Computed values

rVV10+SOC run on TaS2 (R-3m) finished: calculated electronic band gap = 0.00 eV